DFT-r2SCAN gives monoclinic Sc5InN6 (P2/m, monoclinic) (ε = +2% along [010], all other strain components zero) an average electron effective mass of 0.33 m₀.
DFT-PBEsol predicts that RbPbI2Br (Pmmm) (at 3 GPa) (remark: doubtful) has an average electron effective mass of 0.21 m₀.
DFT-PBEsol predicts that CSi2O6 (C2) has an average electron effective mass of 0.53 m₀.
DFT-PBE gives orthorhombic Al2NP (Pmc2_1, orthorhombic) an average electron effective mass of 0.24 m₀.
TPSS predicts that trigonal Na2AgI3 (P-3m1, trigonal) has an average electron effective mass of 0.25 m₀.
AM05 gives cubic TiSiO4 (F-43m, cubic) an average electron effective mass of 3.66 m₀.
PBE+D3 gives In3Ga5TeSe7 (Cm) an average electron effective mass of 0.09 m₀.
DFT-PBE gives rhombohedral Mg4TeSe3 (R3m, rhombohedral) an average electron effective mass of 0.19 m₀.
DFT-PBEsol gives Hf2TiGeO8 (P2) (+1.5% uniaxial strain along [001], other dimensions held) (remark: doubtful) an average electron effective mass of 1.17 m₀.
DFT-PBEsol gives rhombohedral Mg2PBr (R3m, rhombohedral) an average electron effective mass of 0.16 m₀.
PBEsol+U gives tetragonal Ba2SrHf3O9 (P4/mmm, tetragonal) an average electron effective mass of 0.46 m₀.
rev-vdW-DF2 gives h-BN (P63/mmc) (at 4.5 GPa) an average electron effective mass of 0.41 m₀.